Computed values

Ga2Sc2Sr3BaO10 [No. 4] by r²SCAN => electronic permittivity by r2SCAN 3.73
La3YCr4O16 [P1] by r²SCAN+U => formation energy -2.78 eV per atom
monoclinic WO2 by r²SCAN+U => bulk modulus 238 GPa
InBiO3 [No. 161] by HSE06 => formation energy -1.33 eV per atom
Y3SiSe2 [I4/mmm] by GGA-PBEsol => volume 23.4 Å³ per atom
ScOF [No. 29] by r²SCAN => shear modulus 65 GPa, Young's modulus 169 GPa
RhFe3 [No. 225] by r²SCAN => largest atomic moment 3.12 μB, magnetisation 2.22 T, size of the spin polarisation at Fermi level 36 %, lead of parallel spins over the best other order 230 meV per magnetic atom [expt.: Fe0.75Rh0.25 (alloy): saturation moment per atom 2.39 μB (0 K)]
SnOHN [No. 36], temperature: 300 by r²SCAN+rVV10 => lattice thermal conductivity along c at 300 K by the Boltzmann equation in r2SCAN 45.06 W/(m K)
In4MnZnO8 [No. 216] by r²SCAN+U => net magnetic moment 0.00 μB per atom
LuGeSe3 [No. 162] by r²SCAN+rVV10 => net magnetic moment 0.00 μB per atom
Co6AlGe [P4/mmm] by r²SCAN => shear modulus 96 GPa, Young's modulus 247 GPa
FeZn20Cu15S36 [No. 156] by r²SCAN => largest atomic moment 3.44 μB, magnetisation 0.03 T, size of the spin polarisation at Fermi level 10 %, lead of parallel spins over the best other order 6 meV per magnetic atom
Li2NaK3P18 [No. 1] by HSE06 => formation energy -0.36 eV per atom
GaCu2BS4 [No. 82], (110)-oriented surface by r²SCAN => surface energy 0.48 J/m²
MnRuSn [Pnma], (010) surface by r²SCAN => work function 4.32 eV
GaYTe2 [No. 166] by HSE06+D3 => calculated band gap 0.00 eV
AlK3O3 [No. 12] by r²SCAN => shear modulus 17 GPa, Young's modulus 47 GPa
Mg6YbDy [No. 123] by r²SCAN, at 300 K with vibrations => volume at 300 K with vibrations by r2SCAN 25.00 Å³ per atom
GaRbP2 [No. 4], temperature: 300 by r²SCAN => lattice thermal conductivity along c at 300 K by the Boltzmann equation in r2SCAN 1.30 W/(m K)
melilite-type Be2Y2SiO7, (211)-oriented surface by r²SCAN => surface energy 1.67 J/m²
antifluorite Mg2Sn [Fm-3m] by r²SCANh => formation energy -0.28 eV per atom [expt.: formation enthalpy -18.3 kcal/mol, or -0.265 eV/atom (298 K)]
forsterite (Mg2SiO4) [Pnma] by r²SCAN => calculated band gap 5.69 eV [expt.: band gap 8.4 eV (forsterite, single crystal)]
BeZn2HgSe4 [No. 82], carriers: electrons by full matrix elements in PBEsol, on HSE06's bands => electron mobility from full matrix elements 620 cm²/(V s)
W2BiNaO8 [No. 2] by r²SCAN+rVV10 => formation energy -2.18 eV per atom